First-principles data

monoclinic ZrO2, interstitial La (La_i) diffusion, path: the lowest for long-range travel along one line, charge +3
functional: DFT-HSE06
remark: a rival form or path lies close; not checked against measurements
volume of migration, defined as +∂E_m/∂p: -4.6 Å³
rate of change of the diffusion barrier with equibiaxial tensile strain in the (001) plane: 149 meV/%
slope of the hopping barrier versus tensile strain for uniaxial loading along [100]: 65 meV/%

Cu in Fm-3m, cubic, [11-2]-oriented open step edge on the (111) face, unreconstructed, monatomic step, from vicinal (354), terrace width 10.1 Å
functional: RPBE on rescaled PBEsol geometries
remark: the same calculation in r2SCAN+rVV10 missed its lab check
step energy per repeat unit along the edge: 460 meV
step formation energy β per unit length: 102.1 meV/Å

hydrogen-terminated silicon (100)-(2×1) with one hydrogen atom at each end of every dimer, band of the Si-H stretch of SiH bonded to Ru and three Si (one mode per cell) at the reacting site after the step Si-H* + RuCp2 → Si-Ru(C5H5)* + CpH, 1.2 nm² surface cell
functional: DFT-PBEsol
remark: not checked against measurements; the product may have lower forms; rough, from few k-points
infrared intensity per cell, sum of the two in-plane polarizations: 240 km/mol

Al2O3, Al primary knock-on atom (PKA), α-Al2O3 structure type, 6 coordinating O atoms, supercell of 190 atoms at 0 K, launched along [1 -0.1 -0.9 0.02] with 88.7 eV of kinetic energy, 42° from the vector to a coordinating atom, Al atom 2.8 Å ahead lying 0.5 Å off the recoil line, individual trajectory
functional: r2SCAN molecular dynamics
primary knock-on atom (PKA) kinetic energy E_k at a simulation time of 406.73 fs: 0.03 eV